crystal; system; functional; remark; isotropic ²⁷Al hyperfine coupling a [MHz]; axial ²⁷Al hyperfine coupling b (A∥ = a + 2b) [MHz]
alpha-aluminium oxide; Y-Y pair (Y_Al–Y_Al), charge +1, spin 1/2, about C1 symmetry, nucleus: Al with 6 O at 1.82 to 2.01 Å, 2.01 Å from the atom with the most spin; PBEsol on HSE06 geometries; the isotropic part lacks core polarization; -8.24; 1.44